[PET-MAD-S 1.6 (machine-learned potential)] trigonal In4GaAlN6 [P3m1, #156]: elastic constant C44 = 57.23 GPa
[PBE] rock-salt BaSe [Fm-3m], +2.4% biaxial strain in the (001) plane: energy relative to the unstrained cell = 10.10 meV/atom, mean in-plane stress, positive in tension = 1.829 GPa
[PBE] PdAgCuIn [P3m1]: density of states within about 0.2 eV of the Fermi level = 0.370 states/eV per atom
[PET-OMAD-S (machine-learned potential)] rhombohedral Hf4TaC5 [R-3m, #166]: lowest optical phonon at the zone centre (negative if imaginary) = 82.95 cm⁻¹
[SCAN] tetragonal RuCoAl2 [I4/mmm, #139]: density of states within about 0.2 eV of the Fermi level = 0.322 states/eV per atom
[LDA] monoclinic Mg2SnGeO4 [Cm, #8], -3% uniaxial strain along [100], other dimensions held: hole mass (harmonic mean over directions) = 0.624 m_e
[PET-OMat-S (machine-learned potential)] monoclinic Ru3Te5Se [Cm, #8]: lowest optical phonon at the zone centre (negative if imaginary) = 67.10 cm⁻¹
[r²SCAN] rhombohedral Ca3ScCrO6 [R-3c, #167]: net moment = 0.00 μB/atom